Calculated properties

Formula & Symmetry & Method & V/N [A^3/atom] \\
\hline
Sr$_{3}$Ta$_{2}$O$_{8}$ & R$\bar{3}$m, #166 & PBEsol & 15.6 \\